Calculations on gaseous ZnH(NEt2) (name: (diethylamido)hydridozinc) with CCSD(T)//ωB97X-D3(BJ) (remark: not checked against measurements; the ion is at best metastable) yield an adiabatic electron affinity of -0.38 eV and an E(neutral) − E(anion) at the anion's equilibrium geometry of 0.68 eV.
Calculations on the step in which adsorbed IrCl3 and adsorbed Zn react to give adsorbed IrCl2 and adsorbed ZnCl on Ir(111) with rev-vdW-DF2 (remark: the saddle is only one stage's, and another may be higher; DFT didn't follow the whole path) yield a d(Ir–Cl) at the transition state for the bond being cleaved of 2.31 Å, a chlorine-zinc distance in the activated complex (bond being formed) of 3.57 Å, a TS imaginary mode frequency with a frozen slab (absolute value) of 58 cm^-1, a net Bader charge on the adsorbate in the activated complex of -0.05 e and a change in forward activation energy on including zero-point energy of -0.01 eV.
Calculations on gaseous SbH3 (name: antimony trihydride) with r2SCAN-D4//ωB97X-D3(BJ) (remark: not checked against measurements; the ion is at best metastable) yield an adiabatic electron affinity of -0.48 eV and an E(neutral) − E(anion) at the anion's equilibrium geometry of 0.68 eV.
With RPBE//r2SCAN+rVV10, we obtain for diethyl sulfide adsorbed on clean TiN (100) facet (A = 1.16 nm² per cell) (remark: not checked against measurements) an adsorption energy for molecular (undissociated) adsorption, negative if favorable of 0.05 eV.
With harmonic transition-state theory on optB88-vdW//rev-vdW-DF2, we obtain for the surface reaction Al(C2H5)3I_ads → Al(C2H5)3_ads + I_ads on Al3Sc(111), Al/Sc termination (remark: the same calculation in rev-vdW-DF2 missed its lab check on barriers) a log10 of the forward rate coefficient in s⁻¹ at 200 °C of 10.8, a log10 of the forward rate coefficient in s⁻¹ at 300 °C of 11.0, a log10 of the forward rate coefficient in s⁻¹ at 400 °C of 11.1 and a log₁₀(k_−1/s⁻¹), reverse step, per site with θ = 1 for each reacting adsorbate, T = 300 °C of 8.3.
Calculations on the reaction Hf(NMe2)4 → Hf(NMe2)3* + NMe2* (dissociative adsorption) on monolayer h-BN (1.35 nm² cell) with RPBE//r2SCAN+rVV10 (remark: not checked against measurements) yield a reactant adsorption energy (negative if bound) of 0.92 eV and a reaction energy (from the separated reactants to the product, at the best site found) of 3.08 eV.
With a collision-limit estimate on ωB97M(2)//PBE0-D3(BJ), we obtain for the gas-phase reaction LaCl3(PMe3) → LaCl3 + PMe3 (remark: not checked against measurements) an upper-bound log10 k(p→∞) at 200 °C, with k in s⁻¹ of 5.4, an upper-bound log10 k(p→∞) at 300 °C, with k in s⁻¹ of 7.7 and an upper-bound log10 k(p→∞) at 400 °C, with k in s⁻¹ of 9.4.
Calculations on interstitial H in amorphous InGaZnO4 (cooled at 270 K/ps) (charge -1, as a hydroxyl whose O is bonded to Ga at 1.95 Å, In at 2.29 Å, with the next O 2.37 Å from H) with DFT (r2SCAN) (remark: a learned potential made the glass; this method's wavenumbers just missed their lab check) yield a harmonic wavenumber of the O–H stretching mode of 3539 cm^-1, an oxygen–hydrogen bond length of 0.974 Å and a Bader charge of H of 0.54 e.
Calculations on the gas-phase reaction Ti(NMe2)3(NSi2H6) → Ti(NMe2)3 + NSi2H6 (NSi2H6: disilylamido) with a collision-limit estimate on PBE0-D3(BJ) (remark: not checked against measurements) yield an upper-bound log10 k(p→∞) at 200 °C, with k in s⁻¹ of -25.8, an upper-bound log10 k(p→∞) at 300 °C, with k in s⁻¹ of -17.8 and an upper-bound log10 k(p→∞) at 400 °C, with k in s⁻¹ of -12.3.
Calculations on a nearest-neighbor P_Si–C_i pair in 4H-SiC (4H, q = +1, S = 1, Si(h) site, approx. Cs symmetry) with r2SCAN on HSE06 geometries yield a total net spin on carbon atoms of 1.66 electrons, a total net spin on phosphorus atoms of 0.09 electrons and a total net spin on silicon atoms of 0.26 electrons.
Calculations on a surface Ru atom (bonded to 9 Ru, and to 2 C and Ru of the adsorbate; 0.2 Å above the adsorbate-free surface's top heavy atom) beside reacted (benzene)(1,3-cyclohexadiene)ruthenium (split into C12H13Ru (on Ru) and H (on Ru)) on pristine Ru(0001) (θ = 0.99 nm⁻²) with r2SCAN on r2SCAN+rVV10 geometries (remark: other products may be lower) yield a ground-state Bader charge of Ru of 0.12 e and a Bader charge of Ru with the core hole (hole charge included) of -0.17 e.
Calculations on lanthanum-doped wurtzite Al0.75Sc0.25N (2.08% of cation sites) (zero pressure, one Al35Sc12LaN48 SQS, single-domain state) with r2SCAN+rVV10 yield a frozen-ion piezoelectric stress coefficient e33 of -0.52 C/m², an internal-relaxation part of the piezoelectric stress coefficient e33 of 2.74 C/m² and a clamped-ion elastic constant C33 of 383 GPa.
With scalar-relativistic Hartree-Fock, we obtain for a free pair of neutral sodium and xenon atoms (collision: head-on, energy: CM frame, electronic state: lowest found) (remark: not checked against measurements) a distance of closest approach r0 at E = 1 eV of 2.530 Å, a distance of closest approach r0 at E = 3 eV of 2.141 Å, a distance of closest approach r0 at E = 10 eV of 1.748 Å, a distance of closest approach r0 at E = 30 eV of 1.380 Å, a distance of closest approach r0 at E = 100 eV of 1.024 Å and a distance of closest approach r0 at E = 300 eV of 0.776 Å.
With HSE06-D3(BJ)//r2SCAN+rVV10, we obtain for the reaction H* + H* → H2(g) (recombinative desorption) at two neighbouring top atoms (N-H and N-H) on H-terminated GaN(000-1) (H on 3 of every 4 surface atoms, 1.05 nm² slab cell) (remark: r2SCAN+rVV10 missed its lab check on barriers; a lower path may exist; a spin crossing wasn't calculated; an unconfirmed saddle) an activation barrier of 5.81 eV.
With DD-r2SCAN, we obtain for C_i in monoclinic HfO2 (P21/c, no. 14) (total spin moment of 0 μB in the +2 charge state and 1 μB in the +1 charge state) (remark: the host also self-traps holes; such barriers missed their lab check, and real ones can be far lower) an Eb,p (classical, CC diagram, q = +1 before capture) of 0.73 eV and a hole capture barrier from Marcus theory (initial charge state +1) of 0.87 eV.
Calculations on a suspended 6-cation-layer-thick TiO2 membrane cut parallel to the (112) plane of anatase (I41/amd) (with 1 adsorbed NH3 per face in a 29 Å² surface unit cell) with r2SCAN+rVV10 (remark: not checked against measurements) yield an average cation Bader charge in cation layer 1 from the surface (averaged over both surfaces) of 2.27 e, an average cation Bader charge in cation layer 2 from the surface (averaged over both surfaces) of 2.35 e and an average cation Bader charge in cation layer 3 from the surface (averaged over both surfaces) of 2.35 e.
With rev-vdW-DF2, we obtain for the reaction Rh(acac)(CO)2* → Rh(CO)2* + acac* on Rh(111) (acac: acetylacetonate) (remark: this method missed its lab check; the barrier may be too low, as DFT didn't follow the whole path; DFT didn't follow the whole path) a barrier height from the adsorbed reactant to the transition state of 0.96 eV and an ETS − E(gas-phase reactant) of -2.31 eV.
With r2SCAN on r2SCAN+rVV10 geometries, we obtain for the reaction Sr-O + H2O → Sr-OH + H-O of one molecule with one Sr-O bond in SrTiO3 (amorphous) (one site picked for a low TS, d(Sr–O) = 2.63 Å, CN(attacked Sr) = 7 O, CN(leaving O) = 1 Ti + 3 Sr, angles to the bond at O = 90°, 118°, 145°) (remark: the same calculation in r2SCAN+rVV10 missed its lab check on reaction energies; a learned potential made the glass; other bonds change too; the search is unsure in glasses with a metal; the attacked bond doesn't fully break) a reaction energy relative to the gas-phase molecule and the pristine glass (negative = exothermic) of -0.93 eV.
With DFT (r2SCAN), we obtain for H_i in NbAl3 (I4/mmm, no. 139) (most stable position, H coordination: 1 Nb + 4 Al) a lowest of the three local vibrational mode energies of H (host atoms fixed) of 77 meV, a H vibrational energy ħω (middle of three modes, frozen host lattice) of 77 meV and a highest H vibrational frequency ħω in the rigid-lattice approximation of 200 meV.
Calculations on a vacancy of O in bixbyite In2O3 (Ia-3) (net spin 0 μB at charge +2 and 1 μB at charge +1) with DFT (r2SCAN) (remark: one charge would lose its carrier to a band) yield a generalized coordinate change ΔQ, charge states +2/+1 of 1.82 amu^½ Å and a largest atom displacement on changing charge state, +2/+1 of 0.09 Å.
With r2SCAN on r2SCAN+rVV10 geometries, we obtain for a C atom (in C6H6N; bonded to H and 2 C, and to 2 Co of the surface) of the adsorbed product of the step aniline → NHPh* + H* (aniline dissociates at a bond to H) on bare Co(0001) (coverage 1.19 per nm²) (remark: the product may have lower forms) a ground-state Bader charge of C of -0.18 e, a Bader charge of C with the core hole (hole charge included) of -1.24 e and a Bader electrons gained by the adsorbate upon core-hole creation (overestimates the charge transfer) of 0.81.
With DFT (r2SCAN), we obtain for an O atom (bonded to 1 In and 2 Ga; 3.42 Å from the defect) at interstitial H (charge -1; as H on metal; nearest metals Ga at 1.6 Å, Ga at 2.6 Å, Ga at 3.1 Å, Ga at 3.2 Å and Ga at 3.3 Å) in In-Ga-O in the amorphous phase (In:Ga at. ratio 1:5) (remark: such values missed their lab check; a learned potential made the glass; usually not the lowest form at this charge) a ¹⁷O quadrupolar coupling constant C_Q of 6.85 MHz and a quadrupolar asymmetry of 0.16.
With DFT (r2SCAN), we obtain for a freestanding 1.87-nm-thick (101)-oriented thin film of CuAl2 (I4/mcm, no. 140) ([1-1-1] transport at 300 K, 30 atomic layers, two Al-terminated surfaces with an as-cut outer Al–Cu interlayer distance of 0.34 Å) (remark: not checked against measurements) a G_ball/W of 14.5 G₀/nm, a ballistic electrical conductance divided by cross-section area of 0.602 ×10¹⁵ S/m², a ballistic conductance per unit area normalised by its bulk value of 0.630 and a σ/σ_bulk in the constant relaxation time approximation with τ = τ_bulk of 0.390.
Calculations on Co4/Cu(111) (lowest total energy among the structures sampled, no cluster-surface reaction) with r2SCAN+rVV10 (remark: this method missed its lab check; the reference is hcp Co, though this method puts fcc lower) yield a formation energy per atom relative to the bulk metal of 1.29 eV.